Calculated properties

KUH2Br8 [P-1, no. 2] was studied in r2SCAN+rVV10, where its band centre from the valence band top (filled shells, H 1s) equals -5.10 eV, its electrons per atom (filled shells, Br 4p) equals 5.2 and its band centre from the valence band top (filled shells, Br 4p) equals -1.69 eV. Within r2SCAN+rVV10, SmAsTe [Pnma, no. 62] is found to have a band centre from the valence band top (filled shells, Te 5s) of -11.14 eV, an electrons per atom (filled shells, Te 5p) of 4.4 and a band centre from the valence band top (filled shells, Te 5p) of -2.67 eV. Within r2SCAN meta-GGA, KY2AgS4 [Cmcm, no. 63] is found to have a band centre from the valence band top (filled shells, S 3p) of -2.39 eV. Within r2SCAN+U, Rb2AgPuBr6 [P2_1/c, no. 14] is found to have a band centre from the valence band top (filled shells, Pu 5f) of -0.65 eV, an electrons per atom (filled shells, Br 4p) of 5.5 and a band centre from the valence band top (filled shells, Br 4p) of -2.12 eV.